Computed values

Calculations on CH2C(O)CHC(CH2)O adsorbed on Ru(0001) with an O precoverage of 3.9 nm⁻² (supercell area of 1.02 nm²) with RPBE//rev-vdW-DF2 (remark: the same calculation in rev-vdW-DF2 missed its lab check on clean surfaces) yield a formation energy referenced to gas-phase CH4, H2O and H2 of 6.90 eV and an adsorption energy penalty vs. the clean surface (positive = weaker binding) of 0.58 eV.
With r2SCAN+rVV10//rev-vdW-DF2, we obtain for COOH on the (110) surface of molybdenum precovered with 2.7 CH2CHCH2 species per nm² (supercell area of 1.12 nm²) (remark: the same calculation in rev-vdW-DF2 missed its lab check on clean surfaces) a formation energy referenced to gas-phase H2O, CH4 and H2 of 0.69 eV and an adsorption energy penalty vs. the clean surface (positive = weaker binding) of 0.09 eV.
With HISS, we obtain for the O-site F dopant in low-density a-InGaZnO4 (5.53 g/cc) (O site, original bond lengths Zn–O 1.82 Å, Ga–O 1.90 Å, In–O 2.21 and 2.49 Å, EF at the CBM, referenced to ½F2 and ½O2) (remark: a learned potential made the glass; not checked against measurements; one site in one model; includes a lasting rearrangement of the glass) a charged-state formation energy (q = -1) of 0.41 eV.
Calculations on Ir(CH3NC(CH3)NCH2)(CO)2/Ir(111) with RPBE//rev-vdW-DF2 (remark: the same calculation in rev-vdW-DF2 missed its lab check) yield a formation energy relative to Ir(s), CH4(g), NH3(g), H2O(g) and H2(g) of 9.00 eV.
With rev-vdW-DF2, we obtain for CF2C(O)O/Rh(211) (remark: this method missed its lab check) a formation energy with H2O(g), CH4(g), HF(g) and H2(g) as reference species of 3.48 eV.